Within DD-PBE0 on HSE06 geometries, an Os$_\text{Sn}$ center in rutile O$_2$Sn (P4$_2$/mnm, tetragonal) (charge +3, spin 1/2, about D2h symmetry, nucleus: Sn with 6 O at 2.03 to 2.18 Å, 3.24 Å from the atom with the most spin, mean of 2 alike) (remark: the isotropic part lacks core polarization) is found to have an isotropic component of the tin-119 hyperfine tensor of -485 MHz and an axial component b of the tin-119 hyperfine tensor (A∥ = A$_{iso}$ + 2b) of -26.2 MHz.